DFT results

4-monolayer-thick MoSe$_2$ film stacked AbA/BcB/CbC/AcA from bottom to top, site letters run upward through the stack, cations lowercase and anions uppercase
functional: r2SCAN+rVV10
remark: not checked against measurements
difference in mean electrostatic potential at the atomic sites (layer 2 minus layer 1, counted from the bottom): -40.0 mV
transferred electron density Δn from layer 1 (lower) to layer 2 (upper): 1.41 ×10¹² cm⁻²
difference in mean electrostatic potential at the atomic sites (layer 3 minus layer 2, counted from the bottom): 0.0 mV
transferred electron density Δn from layer 2 (lower) to layer 3 (upper): 0.00 ×10¹² cm⁻²
difference in mean electrostatic potential at the atomic sites (layer 4 minus layer 3, counted from the bottom): 40.0 mV
transferred electron density Δn from layer 3 (lower) to layer 4 (upper): -1.41 ×10¹² cm⁻²

5-layer stack of WSe2 in AbA CaC BcB CbC BaB stacking, site letters run upward through the stack, cations lowercase and anions uppercase
functional: rev-vdW-DF2
remark: not checked against measurements
difference in mean electrostatic potential at the atomic sites (layer 2 minus layer 1, counted from the bottom): 62.0 mV
difference in mean electrostatic potential at the atomic sites (layer 3 minus layer 2, counted from the bottom): 52.5 mV
difference in mean electrostatic potential at the atomic sites (layer 4 minus layer 3, counted from the bottom): -0.1 mV
difference in mean electrostatic potential at the atomic sites (layer 5 minus layer 4, counted from the bottom): -61.1 mV

stack of α-In2Se3-type In2S3 (fourfold side up), α-In2Se3-type In2S3 (fourfold side down) and α-In2Se3-type In2S3 (fourfold side up) (bottom to top) in AcBbA BcCaB CbAaC stacking, site letters run upward through the stack, cations lowercase and anions uppercase
functional: HSE06 on r2SCAN+rVV10 geometries
remark: not checked against measurements
difference in mean electrostatic potential at the atomic sites (layer 2 minus layer 1, counted from the bottom): 30.4 mV
difference in mean electrostatic potential at the atomic sites (layer 3 minus layer 2, counted from the bottom): -18.3 mV

AbA CaC AcA CbC BcB polytype of 5-layer WS$_2$, site letters run upward through the stack, cations lowercase and anions uppercase
functional: rev-vdW-DF2
remark: not checked against measurements
difference in mean electrostatic potential at the atomic sites (layer 2 minus layer 1, counted from the bottom): 68.3 mV
difference in mean electrostatic potential at the atomic sites (layer 3 minus layer 2, counted from the bottom): 0.1 mV
difference in mean electrostatic potential at the atomic sites (layer 4 minus layer 3, counted from the bottom): -60.8 mV
difference in mean electrostatic potential at the atomic sites (layer 5 minus layer 4, counted from the bottom): -8.9 mV

a 5-layer stack of MoS2 in AbA BcB CbC BaB AbA stacking, sites lettered from the bottom, anions in capitals
functional: rev-vdW-DF2
remark: not checked against measurements
difference in mean electrostatic potential at the atomic sites (layer 2 minus layer 1, counted from the bottom): -53.1 mV
difference in mean electrostatic potential at the atomic sites (layer 3 minus layer 2, counted from the bottom): -1.2 mV
difference in mean electrostatic potential at the atomic sites (layer 4 minus layer 3, counted from the bottom): -61.9 mV
difference in mean electrostatic potential at the atomic sites (layer 5 minus layer 4, counted from the bottom): -10.3 mV

a 5-layer stack of BN in Ab Bc Ab Ba Cb stacking, sites lettered from the bottom, anions in capitals
functional: r2SCAN+rVV10
remark: not checked against measurements
difference in mean electrostatic potential at the atomic sites (layer 2 minus layer 1, counted from the bottom): 139.0 mV
transferred electron density Δn from layer 1 (lower) to layer 2 (upper): -3.29 ×10¹² cm⁻²
difference in mean electrostatic potential at the atomic sites (layer 3 minus layer 2, counted from the bottom): -115.5 mV
transferred electron density Δn from layer 2 (lower) to layer 3 (upper): 3.24 ×10¹² cm⁻²
difference in mean electrostatic potential at the atomic sites (layer 4 minus layer 3, counted from the bottom): -6.5 mV
transferred electron density Δn from layer 3 (lower) to layer 4 (upper): -0.01 ×10¹² cm⁻²

6-layer stack of H-MoTe2 in AbA BcB CaC AbA BcB CaC stacking, site letters run upward through the stack, cations lowercase and anions uppercase
functional: DFT-LDA
remark: not checked against measurements
difference in mean electrostatic potential at the atomic sites (layer 2 minus layer 1, counted from the bottom): -54.8 mV
difference in mean electrostatic potential at the atomic sites (layer 3 minus layer 2, counted from the bottom): -69.3 mV
difference in mean electrostatic potential at the atomic sites (layer 4 minus layer 3, counted from the bottom): -68.8 mV
difference in mean electrostatic potential at the atomic sites (layer 5 minus layer 4, counted from the bottom): -68.8 mV
difference in mean electrostatic potential at the atomic sites (layer 6 minus layer 5, counted from the bottom): -79.8 mV

a 3-layer stack of GaS in AbbA BaaB AbbA stacking, sites lettered from the bottom, anions in capitals
functional: rev-vdW-DF2
remark: not checked against measurements
difference in mean electrostatic potential at the atomic sites (layer 2 minus layer 1, counted from the bottom): 7.7 mV
difference in mean electrostatic potential at the atomic sites (layer 3 minus layer 2, counted from the bottom): -7.7 mV

stack of α-In2Se3-type Ga2Se3 (fourfold side down), α-In2Se3-type Ga2Se3 (fourfold side up) and α-In2Se3-type Ga2Se3 (fourfold side down) (bottom to top) in AbBcA BaCcB CaAbC stacking, site letters run upward through the stack, cations lowercase and anions uppercase
functional: DFT-LDA
remark: not checked against measurements
difference in mean electrostatic potential at the atomic sites (layer 2 minus layer 1, counted from the bottom): 64.4 mV
difference in mean electrostatic potential at the atomic sites (layer 3 minus layer 2, counted from the bottom): -40.4 mV

5-layer stack of GaSe in AbbA CaaC AbbA CaaC AbbA stacking, site letters run upward through the stack, cations lowercase and anions uppercase
functional: rev-vdW-DF2 with spin-orbit coupling
remark: not checked against measurements
difference in mean electrostatic potential at the atomic sites (layer 2 minus layer 1, counted from the bottom): 37.6 mV
difference in mean electrostatic potential at the atomic sites (layer 3 minus layer 2, counted from the bottom): -24.8 mV
difference in mean electrostatic potential at the atomic sites (layer 4 minus layer 3, counted from the bottom): 24.8 mV
difference in mean electrostatic potential at the atomic sites (layer 5 minus layer 4, counted from the bottom): -37.6 mV

4-layer stack of InSe in AbbA BccB CaaC AccA stacking, site letters run upward through the stack, cations lowercase and anions uppercase
functional: DFT-LDA
remark: not checked against measurements
difference in mean electrostatic potential at the atomic sites (layer 2 minus layer 1, counted from the bottom): 5.8 mV
difference in mean electrostatic potential at the atomic sites (layer 3 minus layer 2, counted from the bottom): -15.2 mV
difference in mean electrostatic potential at the atomic sites (layer 4 minus layer 3, counted from the bottom): -17.8 mV

stack of α-In2Se3 (fourfold side down), α-In2Se3 (fourfold side up) and α-In2Se3 (fourfold side down) (bottom to top) in AbBcA CaBbC AbBcA stacking, site letters run upward through the stack, cations lowercase and anions uppercase
functional: r2SCAN+rVV10
remark: not checked against measurements
difference in mean electrostatic potential at the atomic sites (layer 2 minus layer 1, counted from the bottom): 6.1 mV
transferred electron density Δn from layer 1 (lower) to layer 2 (upper): 0.00 ×10¹² cm⁻²
difference in mean electrostatic potential at the atomic sites (layer 3 minus layer 2, counted from the bottom): -12.2 mV
transferred electron density Δn from layer 2 (lower) to layer 3 (upper): 0.05 ×10¹² cm⁻²